Compound, Space group, Case, Method, Remark, Result
vanadium(II) phosphate (V3(PO4)2), "P2_1/c, No. 14", -, r2SCAN+U, without LO-TO splitting, highest zone-center phonon frequency 1117 cm-1
bismuth iron oxide (BiFeO3), "R3m, No. 160", oxygen 1s core state, HSE, -, binding energy from the valence band top 526.51 eV
TeSe2, "R-3m, No. 166", conduction-band electrons, HSE06 + SOC, -, "highest power factor over relaxation time (with a coefficient of at least 100 microvolt per K, 300 K) 2.0 ×10¹⁰ W/(m K² s); highest power factor over relaxation time (with a coefficient of at least 100 microvolt per K, 600 K) 5.9 ×10¹⁰ W/(m K² s); highest power factor over relaxation time (with a coefficient of at least 100 microvolt per K, 900 K) 17 ×10¹⁰ W/(m K² s)"
K2La2Ti3O10, I4/mmm, electrons, HSE06 + SOC, -, Seebeck coefficient at 600 K (doping 1e+18 per cm³) -524 μV/K; Seebeck coefficient at 600 K (doping 1e+19 per cm³) -326 μV/K; Seebeck coefficient at 600 K (doping 1e+20 per cm³) -131 μV/K
Ga4BiAs3, Amm2, -, r2SCAN+rVV10, -, mean linear thermal expansion at 300 K 6.6 ppm/K; mean linear thermal expansion from 300 to 1000 K 7.2 ppm/K; fully quasi harmonic thermal expansion at 300 K 6.8 ppm/K; mean Gruneisen parameter at 300 K 0.79; thermal pressure at 300 K 1.3 MPa/K; zero point swelling 0.36 % of volume
ZnAlAsSe, "R3m, No. 160", -, r²SCAN, signs depend on the cell's orientation, electrons' part of the Pockels coefficient (r33) -2.13 pm/V; electrons' part of the Pockels coefficient (r22) 1.54 pm/V; electrons' part of the Pockels coefficient (r51) 1.25 pm/V; electrons' part of the Pockels coefficient (r13) 1.27 pm/V
CaRu2P2, "I4/mmm, No. 139", -, HSE06 + SOC, -, "undoped Seebeck coefficient (a, 300 K) -1 μV/K; undoped Seebeck coefficient (a, 600 K) -2 μV/K; undoped Seebeck coefficient (a, 900 K) -3 μV/K; undoped Seebeck coefficient (c, 300 K) -1 μV/K; undoped Seebeck coefficient (c, 600 K) -1 μV/K; undoped Seebeck coefficient (c, 900 K) -2 μV/K"
BaCa2MgSi2O8, "P-3, No. 147", p-type carriers, r2SCAN + SOC, "The holes are so heavy that they may hop rather than move in bands, which the calculation assumes", Seebeck coefficient at 900 K (doping 1e+18 per cm³) 872 μV/K; Seebeck coefficient at 900 K (doping 1e+19 per cm³) 674 μV/K; Seebeck coefficient at 900 K (doping 1e+20 per cm³) 475 μV/K; Seebeck coefficient at 900 K (doping 1e+21 per cm³) 277 μV/K